| crystal | system | method | remark | core-level Mo 3d5/2 binding energy (from the Fermi level, calibrated to one measured line) [eV] | core-level Mo 3d5/2 binding-energy shift (relative to the substrate's own line) [eV] | initial-state part of the Mo 3d5/2 shift (relative to the substrate's own line) [eV] | final-state (screening) part of the Mo 3d5/2 shift (relative to the substrate's own line) [eV] |
|---|---|---|---|---|---|---|---|
| clean Mo(110) | surface Mo atom (bonded to 10 Mo, and to In of the adsorbate; 0.1 Å below the adsorbate-free surface's top heavy atom; one of 2 alike) beside the adsorbed product of the step InMe3 → InMe2* + Me*, adsorbed at an areal density of 0.89/nm² | r²SCAN ΔSCF on r²SCAN+rVV10 geometries | its lab check passed, but had no case like this; the product may have lower forms | 227.53 | -0.37 | -0.31 | -0.06 |